Calculated properties

indium gallium oxide (amorphous, 1 In per 2 Ga), O atom (bonded to 1 In and 2 Ga; 3.63 Å from the defect) at interstitial H (charge +1; as a hydroxyl; nearest metals Ga at 2.4 Å, In at 2.5 Å, Ga at 2.6 Å, In at 2.7 Å and Ga at 2.8 Å) by r2SCAN meta-GGA (remark: not checked against measurements; a learned potential made the glass; without the cell's charged background, about 0.2 eV higher per unit of positive charge; with the core hole its sign may differ) -> initial-state ΔBE(O 1s) vs. the O mean in the defect-free film -0.63 eV, defect-induced initial-state shift in the O 1s binding energy of the same atom 0.03 eV
tBuCOOH adsorbed on bare Mo(110), molecularly adsorbed at 0.89 per nm² by rev-vdW-DF2 (remark: the same calculation in r2SCAN+rVV10 missed its lab check) -> E$_{ad}$ (negative values indicate attraction to the surface) -1.88 eV
single Ir adatom on Cu_1ML/Ir(111) (pseudomorphic) by transition-state theory on RPBE with r2SCAN+rVV10's prefactor (remark: not checked against measurements; the added element's arrangement is assumed; the prefactor is assumed, and may be tenfold off) -> per-path rate constant for adatom exchange with a surface atom at 25 °C 1.2e+06 s⁻¹, per-path rate constant for adatom exchange with a surface atom at 100 °C 2.2e+07 s⁻¹, per-path rate constant for adatom exchange with a surface atom at 250 °C 6e+08 s⁻¹, per-path rate constant for adatom exchange with a surface atom at 400 °C 3.8e+09 s⁻¹
Si DB backed by three O atoms near the Si$_{0.5}$Ge$_{0.5}$(001)/SiO$_2$ interface, Si$_{0.5}$Ge$_{0.5}$ strained to Si, a-SiO$_2$ side of interface 2, d = 3.2 Å by HSE06 hybrid DFT (remark: one site in one model; this method missed its lab check) -> a$_{iso}$ (29Si, atom with the most spin, q = 0) -1135.4 MHz
aqueous [Bi(H2O)8]³⁺, square antiprismatic, singlet by ωB97M-V/SMD//B3LYP-D4 with 12 explicit outer waters -> average total charge on the outer waters (IAO analysis) 0.73 e
H$_2$O$_2$ on the bare titanium (0001) surface, coverage 0.84 per nm², reacted: split into 2 × OH (on Ti), 1 O-O bond opened by r2SCAN+rVV10 (remark: the slab's magnetism is unchecked; the slab's magnetism is probably much exaggerated) -> nonlocal correlation contribution to the adsorption energy (dispersion) -0.22 eV
HCl attack on an Y(OH)F(H$_2$O)-OY(OH)$_2$(H$_2$O) cluster representing Y$_2$O$_3$ with Y–O bond rupture in aqueous medium, reactants plus 3 explicit H2O, preformed etchant complex conc. 1 M, incoming group attaches to the metal first by ωB97M-V/SMD//B3LYP-D4 (remark: this method missed its lab check; the change with temperature is unreliable; the metal has fewer neighbors than in many solids, so may react far more easily than its film; the metal may hold too few waters; ωB97M-V's barriers on metals are below measured ones; forms with a further bridge, which can be much lower, were left out) -> activation free energy at 80 °C (largest rise from the reactants or any earlier minimum) 52.6 kJ/mol, log10 of the reaction rate per bond in 1/s from the Eyring equation at 80 °C with the preassociated etchant complex at 1 M 5.1
V_O in amorphous Ga-Zn-O (Ga:Zn = 5:1 at. ratio), sample mean, E$_F$ at the conduction-band edge, referenced to ½O$_2$ by DD-PBE0 (remark: a learned potential made the glass; not checked against measurements) -> min. E$_f$ over sites (charge state +2) 4.59 eV, min. E$_f$ over sites (charge state 0) 2.85 eV
bare Cu(100), ordered monolayer of the phosphonic acid C12H11O3P (R-PO(OH)2 → RPO3H* + ½ H2, R = biphenyl-4-yl) by rev-vdW-DF2 (remark: this kind of calculation missed its lab check; at one density or more, a proton has passed between the heads, so the equation gives their average form) -> most stable coverage by energy per molecule (among 3.94, 4.51 and 5.26) 3.94 molecules/nm²
the reaction Ru(CH2C(CH)CH2)(cymene)* → Ru(cymene)* + CH2C(CH)CH2* on Ru(0001), cymene: p-cymene by harmonic transition-state theory on rev-vdW-DF2 (remark: this method missed its lab check on barriers) -> log10 of the forward rate constant in s⁻¹ at 200 °C 8.9, log10 of the forward rate constant in s⁻¹ at 300 °C 9.6, log10 of the forward rate constant in s⁻¹ at 400 °C 10.1, log10(k$_{rev}$/s⁻¹) at 300 °C, per site at unit coverages 10.0
an α-In2Se3-type monolayer of In2S3, uniform polarization reversal at fixed lattice by DFT-LDA (remark: not checked against measurements) -> switching barrier 27.21 meV per 5-atom cell
a-InGaZnO$_4$, O atom (bonded to 2 Ga and 1 Zn at 1.93 to 1.97 Å), quenched, defect-free, sample ID 4 by LAK on r2SCAN geometries (remark: such values missed their lab check; a learned potential made the glass) -> ¹⁷O C_Q 5.04 MHz